Calculated properties

crystal	symmetry	system	functional	remark	result
triclinic ordered Hf0.25Ti0.75MoC2	P-1	substitutional nitrogen impurity at the carbon site (site 2 of 3), 1 in 24	TM	-	density of states within about 0.4 eV of the Fermi energy 0.309 states/eV per atom
hexagonal Ca3Mg4	P63/m	neutral calcium vacancy, 28-atom cell, Mg-rich	AM05	doubtful: it includes the strain energy of another functional's geometry	formation energy E_f 1.0 eV
rhombohedral MgHf2C (11-20) surface	R-3m	9.8 Å film	HSE06	doubtful: it includes the strain energy of another functional's geometry	surface formation energy 2.2 J/m²
β-lead dioxide	P42/mnm	substitutional magnesium impurity at the lead site, 25% Mg	r²SCAN	-	lattice parameter along the a axis 4.929 Å; c-axis length 3.356 Å; mean dopant-site bond length (CN = 6) 2.094 Å; change in average atomic volume -3.624 %
CoPtNi6	P-6m2	neutral Pt-on-Ni antisite (site 1 of 2), 24-atom cell, from the pure elements	BEEF-vdW	doubtful: it includes the strain energy of another functional's geometry	formation energy E_f 0.5 eV
orthorhombic ordered W0.75Mo0.25Ru3	Pmm2	neutral antisite ruthenium on the tungsten sublattice (site 1 of 3), 32-atom cell	GGA-PBEsol	-	density of states within about 0.4 eV of the Fermi energy 0.906 states/eV per atom
Zr4CoIrPt2Cu4Al4	I-42m	-	HSE06	-	calculated electronic band gap 0.0 eV
tetragonal NaZnAsO4 (sodium zinc arsenate)	I-4	-	SevenNet-l3i5 (machine-learned potential)	without LO-TO splitting	highest-frequency Γ mode without LO–TO splitting 790 1/cm
Cd3Zn2SSe4	R3m	(11-20) surface, 8.3 Å film	HSE06	-	surface formation energy 0.3 J/m²
monoclinic CaPtGe (001) surface	P21/c	10.5 Å film	HSE06	-	density of states within about 0.2 eV of the Fermi energy 0.396 states/eV per atom
hexagonal Hf2NiAsP (10-10) surface	P63/mmc	6.5 Å film	GGA-PBEsol	-	density of states within about 0.2 eV of the Fermi energy 0.361 states/eV per atom
zinc-blende gallium nitride	-	substitutional cobalt impurity at the gallium site, 1 in 16	PET-OMat-S (machine-learned potential)	-	energy of substitution 2.9 eV
tetragonal Zr2MnPt9	P4/mmm	neutral nitrogen interstitial, 24-atom cell	PBEsol+DMFT	-	maximum PM-phase persistent d-shell moment 4.021 μ_B; largest instantaneous d-shell moment m_inst 4.117 μ_B
PtAg3	-	(11-20)-oriented film, about 8 Å thick ({110} on the underlying cubic axes), with Mg for the outermost Ag	GGA-PBEsol	doubtful	density of states within about 0.2 eV of the Fermi energy 0.437 states/eV per atom
monoclinic Ta5Ti3C8	C2/m	-	r²SCAN	-	density of states within about 0.4 eV of the Fermi energy 0.292 states/eV per atom
orthorhombic In2FeRuGa2	Amm2	-	GGA-PBEsol	-	density of states within about 0.4 eV of the Fermi energy 0.611 states/eV per atom; spin polarisation of the electronic states near the Fermi level 10.30 %; largest atomic spin magnetic moment 0.553 μ_B
monoclinic Na2CS3 (sodium trithiocarbonate)	C2/c	-	r²SCAN	-	lattice parameter along the a axis 10.00 Å; unit-cell edge length b 6.331 Å; c-axis length 8.517 Å
Rb2LiCrBr6	P-3m1	(10-10) surface, 18.9 Å film	HISS	-	ionization potential 6.9 eV
tetragonal Pd9AuSn2	P4/mmm	neutral tin vacancy, 24-atom cell	GGA-PBEsol	-	density of states within about 0.4 eV of the Fermi energy 0.923 states/eV per atom
Co8Si	I4/mmm	(110) surface, 20.8 Å film	r2SCAN+rVV10	-	density of states within about 0.2 eV of the Fermi energy 0.661 states/eV per atom; spin polarisation of the electronic states near the Fermi level -53.94 %; largest atomic spin magnetic moment 1.933 μ_B
tetragonal NbV4Fe5	P4/mmm	substitutional ruthenium impurity at the iron site (14-fold site), 1 in 20	PET-OMat-S (machine-learned potential)	-	energy of substitution -0.1 eV
tetragonal SrMg2PtSi	I4mm	-	LDA	-	density of states within about 0.4 eV of the Fermi energy 0.433 states/eV per atom
trigonal Ti3TaGa2C2 (11-20) surface	P3m1	4.6 Å film	HSE06	doubtful: it includes the strain energy of another functional's geometry	surface formation energy 2.7 J/m²
tetragonal Cs2PtF4Cl2 (100) surface	I4/mmm	7.0 Å film	HSE12	-	conduction band minimum below the vacuum level 3.8 eV